DFT results

When the In3SnO6(2-1-13) surface in No. 146 is calculated with r2SCAN, the surface energy is 0.42 J/m2.
When MgAu2O4 in No. 88 is calculated with HSE06, the magnetic moment is 0.00 μB/atom.